We ran LAK on monoclinic Rh2Al9 (P21/c, monoclinic) (crystal structure from r²SCAN, cell edges a, b, c in order of increasing length) and found that its resistivity × mean free path (constant MFP, based on direction-averaged conductivity) is 25.7 ×10⁻¹⁶ Ω m².
We ran RPBE-D3//r2SCAN+rVV10 on MoCl5 adsorbed on the α-quartz SiO2 (0001) surface (9.7 geminal silanols nm⁻²) (adsorbed without dissociation, 0.70/nm²) (remark: the same calculation in r2SCAN+rVV10 missed its lab check) and found that its electronic adsorption energy ΔE_ads, exothermic negative is -0.64 eV.
When the reaction MoO2Cl2* + H* → MoO2Cl* + HCl* on Si-terminated tetragonal MoSi2(112) precovered with 7.3 H per nm² (simulation cell of 1.24 nm² in the surface plane) is calculated with harmonic transition-state theory on rev-vdW-DF2 (remark: this method missed its lab check on clean surfaces' barriers; the surface itself rearranges; the layer rearranges into a higher form than its reference, and a lower one may exist; an adsorbed state may be short-lived; it may split as it lands; the barrier may be far too high, as the path may not begin at the reactant's lowest pose; may be too fast, as any rise to the separated fragments isn't counted), the log₁₀(k1/s⁻¹), forward step, per site with θ = 1 for each adsorbed reactant, T = 200 °C is -13.9, the log₁₀(k1/s⁻¹), forward step, per site with θ = 1 for each adsorbed reactant, T = 300 °C is -9.2 and the log₁₀(k1/s⁻¹), forward step, per site with θ = 1 for each adsorbed reactant, T = 400 °C is -5.8.
We ran rev-vdW-DF2 on hexafluoroacetylacetone (enol) adsorbed on bare Ir(111) (adsorbed without dissociation, 0.98/nm²) (remark: the same calculation in r2SCAN+rVV10 missed its lab check) and found that its electronic adsorption energy ΔE_ads, exothermic negative is -1.51 eV.